Formula & Symmetry & Functional & DOS effective mass m_d* of the conduction band [m_e] & Effective conduction band density of states (300 K) [per cm³] & ΔE to next CB [eV] & Effective mass (holes) [m_e] & Hole DOS mass m_dh [m_e] & Valence-band effective DOS at 300 K [per cm³] \\
\hline
PtGeS & Pca2₁ & r2SCAN meta-GGA & 0.66 & 1.3e+19 & 0.34 & 0.43 & 1.2 & 3.4e+19 \\
Ba5Er8Zn4O21 & I4/m & r2SCAN meta-GGA & 3.3 & 1.5e+20 & 0.22 & 1.5 & 2.2 & 8e+19 \\
KBa2PaO5 & Immm & r2SCAN meta-GGA & 2.4 & 9.1e+19 & 0.33 & 1.7 & 1.8 & 5.9e+19 \\
SrY₂Si₃O₁₀ & P-1 & r2SCAN meta-GGA & 0.51 & 9e+18 & 0.44 & 7.6 & 9.5 & 7.4e+20 \\